Computed values

formula & case & functional & remark & mean ICOHP of the intact back bonds to Ge, Si before the modification (surface Si bonded to 1 Br of the added atoms) [eV] & mean ICOHP of the intact back bonds to Ge, Si after the modification (surface Si bonded to 1 Br of the added atoms) [eV] \\
\hline
Si0.5Ge0.5(100)-(2×1) with one H per dimer atom, after Br substitution of 3.3 H per nm² & A = 1.23 nm² per surface cell & r2SCAN+rVV10 & from a provisional projection; one random arrangement of the alloy & -5.32 & -5.29 \\